Simulation summary

Sr2CuRuO6 (Cm) / HSE / computed direct band gap: 1.42 eV
Cr3TeI6Cl (P3m1) / r²SCAN+U+rVV10 / distance to the convex hull: 27 meV atom⁻¹ / ρ_calc: 5.25 g cm⁻³ / formation energy per atom including spin-orbit coupling: -0.605 eV/atom
monoclinic La₃Ir₄Ga₇ (No. 12) / r²SCAN / width of the photon-energy range with hyperbolic dispersion: 0.00 eV / mean interband ε″ (800–2500 nm): 44
NiFe2S4 (Fd-3m) / r²SCAN / n(Ni 3d) per atom summed over filled states: 8.7 / EF-referenced center of mass of the occupied Ni 3d partial DOS: -2.12 eV / n(Fe 3d) per atom summed over filled states: 6.6 / EF-referenced center of mass of the occupied Fe 3d partial DOS: -2.84 eV / n(S 3p) per atom summed over filled states: 4.5 / EF-referenced center of mass of the occupied S 3p partial DOS: -4.58 eV